First-principles data

KAg2BiCl6 (space group R-3) by PBEsol → energy of formation -1.01 eV per atom
GaAl3P3Sb (space group Cm) by r²SCAN → energy of formation -0.50 eV per atom
VWCN (space group Amm2) by SevenNet-0 (machine-learned potential) → energy of formation -0.40 eV per atom
TaHf2S2Se4 (space group P3m1) by r²SCAN (remark: doubtful: it includes the strain energy of another functional's geometry) → energy of formation -1.40 eV per atom
TeSe3O12 (space group P2) by r²SCAN → energy of formation -0.42 eV per atom
Cd2Mg3ZnS2Se4 (space group P1) by WC → energy of formation -0.97 eV per atom
LaIn2BiS4 (space group P2/m) by PET-OMat-S (machine-learned potential) → energy of formation -0.90 eV per atom
AlIn3Si2S2 (space group C2) by PBEsol → energy of formation -0.20 eV per atom
Ga2AlNSb2 (space group I-4m2) by PBEsol → energy of formation 0.41 eV per atom
SnHgS2 (space group P3m1) by r²SCAN (remark: doubtful: it relaxed to a cell whose proportions differ from the given one's by over 8%) → energy of formation -0.35 eV per atom
Ru3As7P5 (space group P1) by LDA (remark: doubtful: it includes the strain energy of another functional's geometry) → energy of formation -0.29 eV per atom
BaPbGa2Al2Se8 (space group P422) by PET-MAD-S 1.6 (machine-learned potential) → energy of formation -1.11 eV per atom
LaPd2Sn (space group R-3m) by r²SCAN → energy of formation -0.86 eV per atom
LiMgBi (space group R-3m) by MS-PBEl (remark: doubtful: it includes the strain energy of another functional's geometry) → energy of formation -0.42 eV per atom
In4GeSb2Te (space group I-42m) by r²SCAN → energy of formation -0.24 eV per atom
ScV2N3 (space group Immm) by HSE06 (remark: doubtful: it includes the strain energy of another functional's geometry) → energy of formation -1.31 eV per atom